Formula	Symmetry	Functional	Result
Fe$_4$Co	No. 12	r²SCAN	bare intraband plasma frequency ħω_p 6.27 eV; minimum unscreened ħω_p over polarizations 6.18 eV; lowest plasmon frequency 7.05 eV; Q$_{LSP}$ (−ε′/ε″) at 633 nm 0.20; opaque-surface solar absorptance α$_{sol}$ 38 %; T$_{lum}$ (film thickness 10 nm) 25 %
La$_6$As$_3$Te$_2$Se	No. 12	r²SCAN+rVV10	bare intraband plasma frequency ħω_p 3.48 eV; minimum unscreened ħω_p over polarizations 3.21 eV; lowest plasmon frequency 1.41 eV; width of the transparency window above the plasmon 0.44 eV; opaque-surface solar absorptance α$_{sol}$ 62 %; T$_{lum}$ (film thickness 10 nm) 63 %